{"formula": "tetragonal BaPdSiGe2(100) surface", "sg": "I4mm, tetragonal", "case": "film 6.8 angstroms in thickness", "xc": "r2SCAN meta-GGA", "remark": "doubtful", "DOS within ~0.2 eV of EF [states/eV per atom]": 0.458}
{"formula": "WMoGe4", "sg": "Cmmm", "case": "(010) surface, 4.1 Å film", "xc": "DFT (PBEsol)", "DOS within ~0.2 eV of EF [states/eV per atom]": 1.190}
{"formula": "tetragonal Mg4Ag5Zn(110) surface", "sg": "P4/mmm, tetragonal", "case": "film 6.9 angstroms in thickness", "xc": "DFT (PBEsol)", "DOS within ~0.2 eV of EF [states/eV per atom]": 0.332}
{"formula": "tetragonal Ta5WRu4(101) surface", "sg": "P4/mmm, tetragonal", "case": "film 9.4 angstroms in thickness", "xc": "r2SCAN meta-GGA", "DOS within ~0.2 eV of EF [states/eV per atom]": 0.680}
{"formula": "trigonal Ti4Nb3Pt2(0001) surface", "sg": "P-3m1, trigonal", "case": "film 8.4 angstroms in thickness", "xc": "DFT (PBEsol)", "DOS within ~0.2 eV of EF [states/eV per atom]": 1.898}
{"formula": "Hf4MoPd", "sg": "P4/mmm", "case": "(101) surface, 9.4 Å film", "xc": "DFT (PBEsol)", "DOS within ~0.2 eV of EF [states/eV per atom]": 1.240}
{"formula": "Co2Pd2Ni", "sg": "R3m", "case": "(11-20) surface, 3.9 Å film", "xc": "r2SCAN meta-GGA", "DOS within ~0.2 eV of EF [states/eV per atom]": 0.834, "DOS spin polarization near EF [%]": -62.23, "maximum local spin moment [μB]": 2.150}
{"formula": "monoclinic TiAgIn(100) surface", "sg": "C2/m, monoclinic", "case": "film 7.1 angstroms in thickness", "xc": "r2SCAN meta-GGA", "DOS within ~0.2 eV of EF [states/eV per atom]": 0.719, "maximum local spin moment [μB]": 1.261}
{"formula": "monoclinic Sr3Au2Sn2(001) surface", "sg": "C2/m, monoclinic", "case": "film 22.7 angstroms in thickness", "xc": "HSE06 hybrid DFT", "DOS within ~0.2 eV of EF [states/eV per atom]": 0.550}
{"formula": "tetragonal MgLaCuGa2(100) surface", "sg": "I-4m2, tetragonal", "case": "film 8.5 angstroms in thickness", "xc": "WC", "DOS within ~0.2 eV of EF [states/eV per atom]": 0.469}
{"formula": "Ti3Al7", "sg": "C2/m", "case": "(110) surface, 11.2 Å film", "xc": "HSE06 hybrid DFT", "DOS within ~0.2 eV of EF [states/eV per atom]": 0.336}
{"formula": "monoclinic PdNiSn(100) surface", "sg": "P21/m, monoclinic", "case": "film 7.7 angstroms in thickness", "xc": "HSE06 hybrid DFT", "DOS within ~0.2 eV of EF [states/eV per atom]": 0.427}
{"formula": "tetragonal SrAu2Ge2", "sg": "P4/nmm, tetragonal", "xc": "r2SCAN meta-GGA", "DOS within ~0.2 eV of EF [states/eV per atom]": 0.398}
{"formula": "Sc2SbSe", "sg": "Pnma", "case": "(001) surface, 6.7 Å film", "xc": "optB88-vdW", "DOS within ~0.2 eV of EF [states/eV per atom]": 1.254}
{"formula": "MgLaPd2Ge2", "case": "(10-10) film, thickness t ≈ 8 Å (ordered-cell indices), Ni substitution at the outermost Pd sites", "xc": "rev-vdW-DF2", "DOS within ~0.2 eV of EF [states/eV per atom]": 0.541}
{"formula": "tetragonal SrRuAgP(100) surface", "sg": "P4/nmm, tetragonal", "case": "film 7.9 angstroms in thickness", "xc": "DFT (PBEsol)", "DOS within ~0.2 eV of EF [states/eV per atom]": 0.633}
{"formula": "tetragonal MgLu2Ge2", "sg": "P4/mbm, tetragonal", "xc": "r2SCAN meta-GGA", "DOS within ~0.2 eV of EF [states/eV per atom]": 0.228}
{"formula": "trigonal MoMnGaC", "sg": "P-3m1, trigonal", "xc": "r2SCAN+rVV10", "DOS within ~0.2 eV of EF [states/eV per atom]": 0.363, "DOS spin polarization near EF [%]": -28.01, "maximum local spin moment [μB]": 2.474}
{"formula": "rhombohedral Ba3SrPt3(11-20) surface", "sg": "R-3, rhombohedral", "case": "film 9.3 angstroms in thickness", "xc": "DFT-LDA", "DOS within ~0.2 eV of EF [states/eV per atom]": 0.547}
{"formula": "monoclinic Sc5Co2(001) surface", "sg": "C2/c, monoclinic", "case": "film 15.8 angstroms in thickness", "xc": "r2SCAN meta-GGA", "DOS within ~0.2 eV of EF [states/eV per atom]": 1.026}
{"formula": "tetragonal Zr4Ag3(100) surface", "sg": "I4/mmm, tetragonal", "case": "film 5.0 angstroms in thickness", "xc": "DFT-LDA", "DOS within ~0.2 eV of EF [states/eV per atom]": 1.223}
{"formula": "tetragonal MnPd3Al4(110) surface", "sg": "P4/mmm, tetragonal", "case": "film 10.5 angstroms in thickness", "xc": "HSE12", "DOS within ~0.2 eV of EF [states/eV per atom]": 0.281, "DOS spin polarization near EF [%]": -10.53, "maximum local spin moment [μB]": 4.015}
{"formula": "CaAgGa4", "sg": "C2/m", "case": "(110) surface, 10.2 Å film", "xc": "r2SCAN meta-GGA", "DOS within ~0.2 eV of EF [states/eV per atom]": 0.366}
{"formula": "L12 AgCu3(111) surface", "case": "film 8.6 angstroms in thickness", "xc": "DFT-LDA", "DOS within ~0.2 eV of EF [states/eV per atom]": 0.262}